r2SCAN meta-GGA gives GeN (Pnnm, No. 58) a volume of 14.7 Å³ per atom.
r2SCAN meta-GGA gives CaZr5C3 (C2/m) a volume of 18.3 Å³ per atom.
r2SCAN meta-GGA predicts that CaV4CoInSi (Pmma) has a volume of 17.1 Å³ per atom.
r2SCAN meta-GGA predicts that gallium niobium nitride (GaNb₃N₆) (Amm2, No. 38) has a volume of 13.1 Å³ per atom.
r2SCAN meta-GGA gives Sc2TiAl (Pbcm) a volume of 20.2 Å³ per atom.
r2SCAN+rVV10 predicts that hafnium sulfide (Hf₃S₅) (P1̄, No. 2) has a volume of 20.5 Å³ per atom.
r2SCAN+U predicts that niobium vanadium oxide (Nb₂VO₅) (C2/c, No. 15) has a volume of 11.7 Å³ per atom.
r2SCAN meta-GGA gives nickel boride (NiB₈) (Pm, No. 6) a volume of 7.8 Å³ per atom.